Q: What does DFT-PBEsol give for Zn2SSe (P3m1)?
A: The lowest optical phonon at the zone centre (negative if imaginary) is 59.53 cm⁻¹.

Task: estimate the DFT-PBE result for heazlewoodite (Ni3S2).
Answer: lowest optical phonon at the zone centre (negative if imaginary) 182.2 cm⁻¹